Computed values

We ran MACE-MPA-0 (machine-learned potential) on monoclinic Sc3CoRh2Pt6 in No. 12 and found that its formation energy is -0.87 eV/atom.
When a neutral Si-on-Pt antisite defect in cubic CoPtSi in No. 216 (supercell size: 24 atoms) is calculated with LAK, the density of states within about 0.4 eV of the Fermi level is 0.358 states/eV per atom.
We ran HSE on a (1 0 0)-oriented orthorhombic Hg2ZnS3 surface in No. 36 (12.1 Å thick film) and found that its calculated band gap is 1.95 eV.
When an Ir substitutional on Pt in trigonal Mg6Rh2Pt in No. 164 (on 1 of 4 sublattice sites) is calculated with r2SCAN+SOC (remark: doubtful: it includes the strain energy of another functional's geometry), the substitution energy is 1.08 eV.
We ran r²SCAN on a (0 0 1)-oriented monoclinic Zn2WO4 surface in No. 15 (4.3 Å thick film) and found that its mean distance to the nearest neighbour is 1.876 Å, its distance between the film's outermost nuclei is 2.960 Å and its shortest distance between two atoms is 1.753 Å.
When an In substitutional on Si in wurtz-stannite Cu2FeSiS4 (on 1 of 4 sublattice sites) is calculated with r²SCAN, the lattice constant a is 7.446 Å, the lattice constant b is 6.411 Å, the lattice constant c is 6.150 Å, the mean distance from the doped site to its 4 nearest neighbours is 2.451 Å and the change in volume per atom is 2.607 %.
When the (11-20) surface of BaYPd2Ga2 in P-3m1 (9.0 Å film) is calculated with r²SCAN, the mean distance to the nearest neighbour is 2.735 Å, the distance between the film's outermost nuclei is 6.994 Å and the shortest distance between two atoms is 2.503 Å.
We ran HSE on tetragonal Co2PtPdSi2 in No. 99 (remark: doubtful: it includes the strain energy of another functional's geometry) and found that its formation energy is -0.44 eV/atom.